harmonic transition-state theory on r²SCAN+rVV10//rev-vdW-DF2 gives the O-transfer step from adsorbed CHCHCCHO to the Ir(100) surface, CHCHCCHO* → CHCHCCH* + O* (remark: the same calculation in rev-vdW-DF2 missed its lab check on barriers; the barrier may be too low, as DFT didn't follow the whole path) a log10(k1/s⁻¹), forward step, T = 200 °C of 0.5, a log10(k1/s⁻¹), forward step, T = 300 °C of 2.7, a log10(k1/s⁻¹), forward step, T = 400 °C of 4.3 and a 300 °C reverse rate constant per site at unit coverages, log10(k/s⁻¹) of 2.7. HSE06 on r²SCAN geometries gives an O atom (bonded to 2 In and 2 Zn at 1.95 to 2.26 Å) in a-InZnO (In:Zn = 2:1) (undefected host, quenched structure no. 3) (remark: such values missed their lab check; a learned potential made the glass; the sign means little, as η is near 1) a C_Q (e²qQ/h) of ¹⁷O of 2.93 MHz. r²SCAN-D4//ωB97X-D3(BJ) gives the gas-phase oxidative addition Mo(CH2CHCHCH2)2 + CH4 → MoH(CH2CHCHCH2)2(CH3) (remark: the same calculation in ωB97M-V missed its lab check on activation energies) an activation enthalpy ΔH‡ at 298 K for the triplet pathway from isolated reactants of 95.0 kJ/mol. DFT (r2SCAN) gives an O atom (bonded to 2 In and 2 Ga; 3.36 Å from the defect) at an O vacancy holding one H (charge +1; as H on metal; the missing O was bonded to 1 In and 2 Ga; nearest metals In at 1.6 Å, Ga at 1.9 Å, Ga at 3.2 Å, In at 3.2 Å and Ga at 3.3 Å) in a-InGaO (In:Ga = 2:1) (remark: not checked against measurements; a learned potential made the glass; includes a lasting rearrangement of the glass; without the cell's charged background, about 0.2 eV higher per unit of positive charge; with the core hole its sign may differ) an initial-state chemical shift of the O 1s binding energy from its mean in the defect-free film of 0.39 eV and an initial-state O 1s core-level binding energy shift relative to the same atom in the defect-free structure of 0.31 eV. hybrid DFT (HSE06) predicts that S on Si's site next to interstitial F in diamond cubic Si (Fd-3m) (charge 0, spin 1/2, about Cs symmetry, nucleus: Si with 1 F at 1.62 Å and 3 Si at 2.32 to 2.33 Å, 4.42 Å from the atom with the most spin) (remark: probably depends on the cell's size; sensitive to the k-mesh; the isotropic part lacks core polarization) has a ²⁹Si a_iso of -18.6 MHz and an axial spin-dipolar term b of the ²⁹Si A-tensor (A∥ = a_iso + 2b) of -1.58 MHz. DFT (r2SCAN) gives GaP (No. 216) (sheared along [11-2] on (111), cell otherwise free to relax) a relative volume change at 1.4% shear strain of 0.0 %, a relative volume change at 3.5% shear strain of 0.0 %, a relative volume change at 7% shear strain of -0.1 %, a relative volume change at 10.5% shear strain of -0.2 %, a relative volume change at 14% shear strain of -0.3 % and a relative volume change at 17.5% shear strain of -0.6 %. rev-vdW-DF2 predicts that the TS for N penetration into the Si/Ti-terminated Ti5Si3(0001) surface (10.4 at./nm² of adsorbed N (5 per simulation cell), path linking the weakest-bound atom's most stable surface and subsurface (to 2.15 Å depth) sites, others as surface spectators) (remark: the highest saddle may be that of a move along the surface) has a largest shift in a host atom's position caused by all nitrogen atoms in the cell of 0.78 Å and a host deformation energy E_def (per cell, all N atoms combined) of 2.08 eV. RPBE on rescaled rev-vdW-DF2 geometries predicts that subsurface interstitial O under the Si-terminated hexagonal MoSi2(10-11) surface (the most weakly bound atom of an adsorbed layer of 5.6 O atoms/nm² (4 per cell), with the others left on the surface, most stable site up to 2.15 Å deep) (remark: the same calculation in rev-vdW-DF2 missed its lab check on pure metals) has an energy difference ΔE with respect to O at the surface adsorption site of 2.15 eV. ωB97M-V//r²SCAN+rVV10 with a CCSD(T) cluster correction gives the reaction O-H* + AlMe3 → O-AlMe2* + CH4 (first ligand exchange) on mixed OH- and H-terminated Ge(100)-(2×1), one of each on every dimer, OH all on one side of the dimer row (cell cross-section 1.28 nm² parallel to the surface) (remark: not checked against measurements) an adsorption energy before reaction (negative if bound) of -1.51 eV, a reaction energy from separated reactants to separated products of -2.52 eV, a reaction energy ΔE, separated reactants → adsorbed products (before desorption) of -2.75 eV and a desorption energy of the gaseous product of 0.23 eV. r²SCAN ΔSCF on r²SCAN+rVV10 geometries predicts that a surface Ru atom (bonded to 9 Ru, and to 2 C and 2 Co of the adsorbate; 0.2 Å above the adsorbate-free surface's top heavy atom) beside intact adsorbed dicobalt hexacarbonyl tert-butylacetylene on adsorbate-free Ru(0001) (surface coverage 0.63 nm⁻²) (remark: its lab check passed, but had no case like this; partly dissociated, with a bond stretched by over 18%) has a Ru 3d5/2 binding energy (referenced to the Fermi level, calibrated to one measured line) of 279.84 eV, a Ru 3d5/2 CLS relative to the substrate component of -0.15 eV, a Ru 3d5/2 initial-state shift vs. the substrate line of -0.16 eV and a final-state component of the Ru 3d5/2 CLS (referenced to the substrate line) of 0.01 eV. HSE06 (relaxed in HSE06) gives interstitial H in amorphous In2O3 (in cells of 150 atoms) (independent structural model 2 with 150 atoms) (remark: a learned potential made the glass; not checked against measurements; the RPA puts such levels lower in energy) a (+1/-1) transition level below the conduction band minimum (most stable site for each charge state, hydride only for charge -1) of -1.46 eV and an Ec − E(+1/-1), lowest-energy site for each charge state of -1.34 eV. r²SCAN on HSE06 geometries predicts that substitutional Ag on the Zn site adjacent to substitutional N on the O site in wurtzite ZnO (No. 186) (charge +3, spin 1/2, about Cs symmetry, nucleus: Ag with 2 O at 2.00 Å and 1 N at 2.04 Å, part of the defect, 2.04 Å from the atom with the most spin) has a Voronoi spin population of the atom of -0.030 electrons. r²SCAN+rVV10//rev-vdW-DF2 predicts that Rh(hfac)(CO)2 adsorbed on Rh(211) precovered with 4.5 Si per nm² (1.78 nm² cell, hfac: hexafluoroacetylacetonate) (remark: the same calculation in rev-vdW-DF2 missed its lab check on clean surfaces; the slab's lower magnetic state isn't used; it binds differently on the clean surface) has an adsorption energy relative to that on the clean surface (positive = destabilized) of 0.33 eV. PBE0-D3(BJ)//ωB97X-D3(BJ) gives the pre-reaction complex of the gas-phase ligand exchange MoF5 + BCl3 → MoClF4 + BCl2F (doublet state) (remark: not checked against measurements) an enthalpy minus the summed enthalpies of the isolated reactants, all at 298 K of -13.5 kJ/mol. CCSD(T) with measured sublimation enthalpies predicts that the molybdenum film growth reaction Mo(CH2CHCHCH2)3(g) + 5 NH3(g) → Mo(s) + 5 HCN(g) + 7 CH4(g) has a heat of reaction at 298 K (ΔH) of 0.00 eV. rev-vdW-DF2 gives the reaction Al(iPr-amd)I* → Al(iPr-amd)* + I* on Al-terminated NiAl(100) (iPr-amd: N,N'-diisopropylacetamidinate) (remark: this method missed its lab check; the barrier may be far too high, as the top wasn't joined to the reactant; no saddle, as the path falls straight to the products) an energy barrier of the proposed pathway from the adsorbed reactant of 0.34 eV. DFT (r2SCAN) gives a Zn atom (with a share of the trapped electrons; neighbours O at 1.91 and 1.93 Å; nearest metal In at 2.61 Å; 1.48 Å from the defect) at an O vacancy with one H 3.6 Å away (charge -1; as H on metal; the missing O was bonded to 2 In and 1 Ga; the metals nearest to the vacant site are Zn at 1.5 Å, In at 1.9 Å, Zn at 2.1 Å, Zn at 2.6 Å and Ga at 3.0 Å) in amorphous InGaZnO4 quenched at 270 K/ps (remark: such values missed their lab check; a learned potential made the glass; metals trap two of the electrons, and in HSE06 such forms are almost never as stable as charge +1; includes a lasting rearrangement of the glass) a ⁶⁷Zn quadrupole coupling constant (C_Q) of 43.3 MHz and an electric field gradient asymmetry parameter of 0.25. rev-vdW-DF2 on r²SCAN+rVV10 geometries predicts that the reaction Si-N + HCl → Si-Cl + H-N of one molecule with one Si-N bond in Si-rich a-SiN:H with 13 at.% H (Si52N56H16 model) (at one 1.73 Å bond picked as typical, with the attacked Si bonded to 1 H, 2 N and 1 Si, and the leaving N to 3 Si at angles of 108° and 127° to the bond) (remark: not checked against measurements; the glass is a bond-switching model) has an initial-state energy (molecule next to the bond) referenced to the free gas and the bare glass of -0.43 eV. ωB97M-V/C-PCM//B3LYP-D4 predicts that the Si(OH)3-Ge(GeH3)3 + H2O2 reaction in water (Si–Ge bond oxidation, cluster model of SiGe) (with 3 extra water molecules treated explicitly, 1 mol L⁻¹ etchant, oxidation via a multistep mechanism) (remark: this method missed its lab check) has a Gibbs free energy of the reactant complex relative to the separated reactants at 25 °C of 19.5 kJ/mol, a G(adduct intermediate) − G(separated reactants) at 25 °C of 85.1 kJ/mol, a G_rel of TS2 (Ge–O formation, Si–Ge and O–O scission, H-transfer, 25 °C, zero at isolated reactants) of 85.0 kJ/mol and a relative free energy of the product complex (PC) at 25 °C, with the sum of the isolated reactants set to zero of -440.3 kJ/mol. r²SCAN-D4/SMD//B3LYP-D4 gives Si–O bond cleavage in Si(OSiH3)3-OH (SiO2 cluster model) by HO2⁻ in aqueous solution with the anion's O–O bond left intact (3 additional explicit water molecules, 1 M etchant, associative mechanism) (remark: this method missed its lab check) a ΔG of TS1 for Si-O bond formation at 25 °C with respect to the separate reactants of 21.8 kJ/mol, a Gibbs free energy of the first intermediate (adduct) relative to the separated reactants at 25 °C of 0.1 kJ/mol, a free energy of the hydrogen-transfer transition state TS2 with respect to the isolated reactants at 25 °C of 32.9 kJ/mol, a Gibbs free energy change from the separated reactants to the second intermediate, an adduct, at 25 °C of 32.0 kJ/mol and a ΔG(TS3, Si–O cleavage) vs. separated reactants at 25 °C of 47.5 kJ/mol. r²SCAN+rVV10 predicts that an Al atom (bonded to 2 C and Cl, and to N of the surface) of intact adsorbed AlMe2Cl on AlN(10-10), with one NH2 on each top Al and one H on each top N (coverage 1.08 per nm²) has a min. Al-C bond distance of 1.95 Å, a longest Al–C bond length of 1.97 Å, a bond distance R(Al–Cl) of 2.22 Å, a distance from adsorbate Al to the bonded surface N atom of 1.97 Å and a height above the topmost non-hydrogen atom of the adsorbate-free surface of 1.7 Å. rev-vdW-DF2 predicts that an ordered monolayer of the alcohol C10H5F17O (R-OH → RO* + H*, R = 1H,1H,2H,2H-perfluorodecyl, H* on a surface anion) on pristine (001) facet of monoclinic-phase HfO2 (coverage 1.9 molecules nm⁻², 1 per surface cell) (remark: not checked against measurements; the surface may rebuild to a lower form; the reference surface relaxed to a lower form) has a reaction energy per molecule relative to the uncoated surface and gas-phase molecules (negative = favorable) of -3.02 eV and an areal reaction energy ΔE/A (uncoated surface and gas as reference, ΔE < 0 favorable) of -5.7 eV/nm². CCSD(T)//ωB97X-D3(BJ) gives gaseous HfF4(NCMe) (name: (acetonitrile)tetrafluorohafnium) (remark: not checked against measurements) an ionisation energy (vertical) of 13.75 eV and an adiabatic ionization energy (rearranged cation) of 11.39 eV. RPBE on rescaled r²SCAN geometries predicts that an isolated 1.09 nm thick (112) slab of NbP (No. 109) (10-atomic-layer slab, asymmetric termination, ordered N adsorption on the Nb-terminated top side at a coverage of 3.4 × 10¹⁴ atoms/cm²) (remark: not checked against measurements) has a surface binding energy per adsorbed N atom with respect to ½ N2 (negative if favourable, not ZPE-corrected) of -0.56 eV. r²SCAN+rVV10 predicts that the reaction Y* + F* + Al(CH3)3(g) → Y(CH3)* + AlF(CH3)2(g) at the added Y atom (originally bonded to 6 F) on YF3(010) with a single YF3 unit added (simulation cell with a 1.66 nm² cross-section parallel to the surface) (remark: not checked against measurements) has a ligand uptake energy (negative = exothermic) of 0.63 eV. harmonic transition-state theory on optB88-vdW//rev-vdW-DF2 predicts that the reaction Hf(N(CH3)2)3(NH2)(Cp)* + H* → Hf(N(CH3)2)2(NH2)(Cp)* + HN(CH3)2* on Hf/N-terminated HfN(100) (remark: the same calculation in rev-vdW-DF2 missed its lab check on barriers; a much lower path may exist) has a log10 of the forward rate constant in s⁻¹ at 200 °C, per site at unit coverages of -8.1, a log10 of the forward rate constant in s⁻¹ at 300 °C, per site at unit coverages of -4.3, a log10 of the forward rate constant in s⁻¹ at 400 °C, per site at unit coverages of -1.7 and a 300 °C reverse rate constant per site at unit coverages, log10(k/s⁻¹) of -3.1. DFT (r2SCAN) predicts that an In atom (neighbours O at 2.08, 2.11, 2.17, 2.18, 2.26 and 2.28 Å; nearest metal In at 3.09 Å; 2.71 Å from the defect) at interstitial H (charge +1; as a hydroxyl; nearest metals In at 2.7 Å, In at 2.8 Å, Zn at 2.9 Å, Zn at 2.9 Å and Ga at 3.1 Å) in amorphous InGaZnO_x (In/Ga/Zn molar ratio 1/1/2) (remark: such values missed their lab check, which had only other elements; a learned potential made the glass) has a C_Q(¹¹⁵In) of -100 MHz and an electric field gradient asymmetry parameter of 0.53. rev-vdW-DF2 gives B adatom on bare WC(0001), W-terminated (remark: not checked against measurements) an energy change on adsorbing an isolated atom on the surface (negative if bound) of -5.291 eV. HSE06 on r²SCAN geometries predicts that an O atom (bonded to 2 In and 1 Ga; 3.10 Å from the defect) at an O vacancy (charge 0; the missing O was bonded to 1 In and 2 Ga; nearest metals Ga at 1.5 Å, In at 1.5 Å, Ga at 2.5 Å, Ga at 3.3 Å and In at 3.4 Å) in a-InGaO (In:Ga = 1:2) (remark: such values missed their lab check; a learned potential made the glass) has a C_Q (e²qQ/h) of ¹⁷O of 5.34 MHz. LDA on r²SCAN+rVV10 geometries gives a shorted FeCAP made of (001)-oriented Pca21 Hf0.5Zr0.5O2 and W(110) electrodes (8 cation planes thick, ordered alloy, bcc W strained to fit the film, abrupt single-domain model, polarization counted from cubic fluorite, with Zr in place of all the outermost cations at its top interface, polarized away from the top interface) (remark: the same calculation in HSE06 missed its lab check) a Schottky barrier for electrons ΦBn (P away from the contact) of 1.30 eV, an electron barrier height for polarization directed toward the interface of 1.70 eV, a hole SBH at the interface on the tail side of the polarization vector of 2.70 eV and a p-type Schottky barrier with polarisation pointing towards the interface of 2.30 eV. DD-r²SCAN predicts that substitutional Au on the Si site in 3C-SiC (No. 216) (spin state with total moment 1 μB for defect charge +2 and 2 μB for defect charge +1) has a (+2/+1) level relative to the valence band maximum of 0.19 eV and a (+2/+1) level's depth below the conduction band minimum of 2.41 eV. hybrid DFT (HSE06) predicts that substitutional Cr on the Ge site in rutile GeO2 (No. 136) (spin state with total moment 2 μB for defect charge 0 and 3 μB for defect charge -1) has an offset ΔQ of the potential energy curve minima for charge states 0 and -1 of 0.88 amu^½ Å and a max. atomic displacement, 0/-1 of 0.07 Å.